Calculated properties

gas-phase abstraction Cu(P(CH3)3)(acac) + CH3 → Cu(CH3C(O)CHC(CH2)O)(P(CH3)3) + CH4, acac: acetylacetonate / transition-state theory with Eckart tunneling on PBE0-D3(BJ)//ωB97X-D3(BJ) (remark: not checked against measurements) / log10 of the rate constant in cm³ molecule⁻¹ s⁻¹ (100 °C, high-pressure limit) -16.1 / log10 of the rate constant in cm³ molecule⁻¹ s⁻¹ (200 °C, high-pressure limit) -15.5 / log10 of the rate constant in cm³ molecule⁻¹ s⁻¹ (300 °C, high-pressure limit) -15.1 / log10 of the rate constant in cm³ molecule⁻¹ s⁻¹ (400 °C, high-pressure limit) -14.8
bimolecular gas-phase abstraction step OH + Nb(CH3O)5 → H2O + Nb(CH3O)4(HCHO) / transition-state theory with Eckart tunneling on PW6B95-D3(BJ)//ωB97X-D3(BJ) (remark: not checked against measurements; in ωB97M-V at 300 °C it's limited by collisions, so only an upper bound; overstated, as the saddle lies below the reactants) / log10 of the rate constant in cm³ molecule⁻¹ s⁻¹ (100 °C, high-pressure limit) -9.3 / log10 of the rate constant in cm³ molecule⁻¹ s⁻¹ (200 °C, high-pressure limit) -9.2 / log10 of the rate constant in cm³ molecule⁻¹ s⁻¹ (300 °C, high-pressure limit) -9.2 / log10 of the rate constant in cm³ molecule⁻¹ s⁻¹ (400 °C, high-pressure limit) -9.2
protolytic elimination of HF from WClF5 + HCl to form WCl2F4 in the gas phase / transition-state theory with Eckart tunneling on PBE0-D3(BJ)//ωB97X-D3(BJ) (remark: the same calculation in ωB97M-V missed its lab check on rates) / log10 of the rate constant in cm³ molecule⁻¹ s⁻¹ (100 °C, high-pressure limit) -27.3 / log10 of the rate constant in cm³ molecule⁻¹ s⁻¹ (200 °C, high-pressure limit) -24.3 / log10 of the rate constant in cm³ molecule⁻¹ s⁻¹ (300 °C, high-pressure limit) -22.3 / log10 of the rate constant in cm³ molecule⁻¹ s⁻¹ (400 °C, high-pressure limit) -20.9
protolytic elimination of HCl from HfCl4 + PH3 to form Hf(PH2)Cl3 in the gas phase / transition-state theory with Eckart tunneling on CCSD(T)//ωB97X-D3(BJ) (remark: the same calculation in ωB97M-V missed its lab check on rates; its basis overbinds saddles with such heavy atoms, so the barrier is probably too low) / log10 of the rate constant in cm³ molecule⁻¹ s⁻¹ (100 °C, high-pressure limit) -34.1 / log10 of the rate constant in cm³ molecule⁻¹ s⁻¹ (200 °C, high-pressure limit) -29.5 / log10 of the rate constant in cm³ molecule⁻¹ s⁻¹ (300 °C, high-pressure limit) -26.5 / log10 of the rate constant in cm³ molecule⁻¹ s⁻¹ (400 °C, high-pressure limit) -24.3
homogeneous gas reaction in which Al(CH3)2Cl and SiH(CH3)3 swap ligands to yield AlH(CH3)2 and SiCl(CH3)3 / transition-state theory with Eckart tunneling on PBE0-D3(BJ)//ωB97X-D3(BJ) (remark: not checked against measurements) / log10 of the rate constant in cm³ molecule⁻¹ s⁻¹ (100 °C, high-pressure limit) -23.8 / log10 of the rate constant in cm³ molecule⁻¹ s⁻¹ (200 °C, high-pressure limit) -22.0 / log10 of the rate constant in cm³ molecule⁻¹ s⁻¹ (300 °C, high-pressure limit) -20.8 / log10 of the rate constant in cm³ molecule⁻¹ s⁻¹ (400 °C, high-pressure limit) -19.9
the gas-phase ligand exchange GeCl4 + In(CH3)3 → GeCl3CH3 + In(CH3)2Cl / transition-state theory with Eckart tunneling on PW6B95-D3(BJ)//ωB97X-D3(BJ) (remark: not checked against measurements) / log10 of the rate constant in cm³ molecule⁻¹ s⁻¹ (100 °C, high-pressure limit) -24.7 / log10 of the rate constant in cm³ molecule⁻¹ s⁻¹ (200 °C, high-pressure limit) -22.8 / log10 of the rate constant in cm³ molecule⁻¹ s⁻¹ (300 °C, high-pressure limit) -21.5 / log10 of the rate constant in cm³ molecule⁻¹ s⁻¹ (400 °C, high-pressure limit) -20.5
the gas-phase ligand exchange MoH3Cl + SiH4 → MoH4 + SiH3Cl / transition-state theory with Eckart tunneling on CCSD(T)//ωB97X-D3(BJ) (remark: not checked against measurements; its basis overbinds saddles with such heavy atoms, so the barrier is probably too low) / log10 of the rate constant in cm³ molecule⁻¹ s⁻¹ (100 °C, high-pressure limit) -21.8 / log10 of the rate constant in cm³ molecule⁻¹ s⁻¹ (200 °C, high-pressure limit) -19.8 / log10 of the rate constant in cm³ molecule⁻¹ s⁻¹ (300 °C, high-pressure limit) -18.5 / log10 of the rate constant in cm³ molecule⁻¹ s⁻¹ (400 °C, high-pressure limit) -17.5
the gas-phase protolysis MoF6 + PH3 → Mo(PH2)F5 + HF / transition-state theory with Eckart tunneling on PBE0-D3(BJ)//ωB97X-D3(BJ) (remark: the same calculation in ωB97M-V missed its lab check on rates) / log10 of the rate constant in cm³ molecule⁻¹ s⁻¹ (100 °C, high-pressure limit) -29.8 / log10 of the rate constant in cm³ molecule⁻¹ s⁻¹ (200 °C, high-pressure limit) -26.3 / log10 of the rate constant in cm³ molecule⁻¹ s⁻¹ (300 °C, high-pressure limit) -23.9 / log10 of the rate constant in cm³ molecule⁻¹ s⁻¹ (400 °C, high-pressure limit) -22.2